We ran HSE12s on the Zr_{La} defect in hexagonal MgLaSn [No. 189] (on 1 of 9 sublattice sites) and found that its DOS near EF (about ±0.4 eV) is 0.674 states/eV per atom.

We ran BEEF-vdW on the Ag_{In} defect (3-fold site) in rhombohedral In3Se4 [No. 166] (on 1 of 12 sublattice sites) and found that its DOS near EF (about ±0.4 eV) is 0.199 states/eV per atom.

When the Hg_{In} defect in hexagonal AuIn [No. 194] (on 1 of 16 sublattice sites) is calculated with DFT-r2SCAN, the DOS near EF (about ±0.4 eV) is 0.405 states/eV per atom.

When Ti3Sn6S6PSe11 [Cm] is calculated with DFT (LDA), the DOS near EF (about ±0.4 eV) is 0.441 states/eV per atom.

We ran r²SCAN+SOC on the neutral V_{Ti} defect in trigonal Ti2W [No. 164] (27-atom host supercell) and found that its DOS near EF (about ±0.4 eV) is 1.294 states/eV per atom.

When cubic Ta3NbFe4Co4Ga4 [No. 215] is calculated with DFT-PBEsol, the DOS near EF (about ±0.4 eV) is 0.617 states/eV per atom, the spin polarisation in the vicinity of the Fermi level is 50.12 %, the highest spin moment of any atom is 0.572 μ_B, the MCA energy (positive for easy-axis anisotropy) is 0.000 meV per atom, the magnetocrystalline anisotropy energy per unit volume (positive values favor an easy axis) is 0.000 MJ/m³ and the μ_orb of the most magnetic element is 0.000 μ_B.

We ran LAK on a neutral Nb-on-Cr antisite in Nb3Cr [Fm-3m] (32-atom cell) and found that its DOS near EF (about ±0.4 eV) is 1.181 states/eV per atom.

When the neutral C_{i} defect in hexagonal Ni2Cu3Al3 [No. 189] (24-atom host supercell) is calculated with WC, the DOS near EF (about ±0.4 eV) is 0.356 states/eV per atom.